Calculated properties

Crystal & Symmetry & Functional & Remark & Calculated band gap [eV] & measured \\
\hline
Zr$_{2}$Ni$_{3}$Sn$_{2}$ & R3m, no. 160 & DFT (r2SCAN) & - & 0.0 & - \\
SrYSi4N7 & P63mc & hybrid DFT (HSE06) & - & 4.2 & - \\
orthorhombic-I ZrO2 & Pbca & DFT (r2SCAN) & - & 4.1 & ZrO2 (phase not stated): band gap 5.8 eV (indirect) \\
RaMn2O(PO4)2 & C2 & hybrid DFT (HSE06) & - & 3.4 & - \\
Sc5Sb4Se & Immm & DFT (r2SCAN) & - & 0.0 & - \\
V$_{6}$O$_{5}$F$_{19}$ & P1, no. 1 & hybrid DFT (HSE06) & - & 3.5 & - \\
Pa(SO4)2F & P-3m1 & hybrid DFT (HSE06) & - & 3.6 & - \\
PbCuTe$_{2}$O$_{7}$ & Pbcm, no. 57 & hybrid DFT (HSE06) & - & 3.5 & - \\
V3Ni5Sb5 & C2 & hybrid DFT (HSE06) & - & 0.6 & - \\
Rb$_{3}$La$_{2}$PuS$_{6}$ & C2/m, no. 12 & r2SCAN+rVV10 & - & 1.0 & - \\
AuSCl & P-1 & r2SCAN+rVV10 & - & 0.5 & - \\
KCuCrCl$_{6}$ & C2, no. 5 & hybrid DFT (HSE06) & - & 2.8 & - \\
CsGaH$_{4}$ & Pnma, no. 62 & hybrid DFT (HSE06) & - & 6.0 & - \\
K$_{3}$USn$_{2}$Te$_{6}$ & C2/m, no. 12 & hybrid DFT (HSE06) & HSE06's gap comes out well under the semilocal one, so its electrons may have settled in another state & 0.0 & - \\
Ba$_{7}$In$_{3}$O$_{2}$ & Cmmm, no. 65 & DFT (r2SCAN) & - & 0.0 & - \\
Ag3TeSe3Cl & R3m & r2SCAN+rVV10 & - & 1.2 & - \\
K$_{2}$C$_{6}$O$_{4}$Br$_{2}$·2H$_{2}$O & P2$_{1}$/c, no. 14 & hybrid DFT (HSE06) & - & 2.3 & - \\
RbLiCdTe$_{2}$ & I$\bar{4}$m2, no. 119 & hybrid DFT (HSE06) & - & 2.3 & - \\
ordered Zr$_{0.5}$Ti$_{2.5}$N$_{2}$ & C2/m, no. 12 & hybrid DFT (HSE06) & - & 0.0 & - \\
K$_{2}$MgSi$_{3}$O$_{8}$ & P1, no. 1 & DFT (r2SCAN) & - & 5.1 & - \\
Cs2LiAsS4 & Cmc21 & r2SCAN+rVV10 & - & 2.2 & - \\
CsPbBiCl$_{6}$ & P312, no. 149 & hybrid DFT (HSE06) & - & 4.5 & - \\
Li$_{2}$LaLuPd$_{2}$Sn$_{2}$ & P$\bar{4}$m2, no. 115 & hybrid DFT (HSE06) & - & 0.1 & - \\
BaIn2As2O7 & R32 & hybrid DFT (HSE06) & - & 4.3 & - \\